Computed values

Within transition-state theory on rev-vdW-DF2//r2SCAN+rVV10, the reaction [C4H9S]* + Y(MeCp)3 → MeCp* + [C4H9S]Y(MeCp)2 (Y(MeCp)3 = tris(methylcyclopentadienyl)yttrium) at a full inhibitor layer of butanethiol (bound by BuSH + OH* → C4H9S* + H2O; 3.3 per nm²) on a-HfO2 (6.7 OH/nm²) (1.19 nm² cell, gas at 10 Pa) (remark: not checked against measurements; from a constrained structure, not a true saddle; in the adsorbed product the ligand only bridges to the surface; one patch of a glass that a learned potential made; with estimated vibrations) is found to have a log10 kr (reverse reaction, kr in s⁻¹) at 250 °C of 5.8.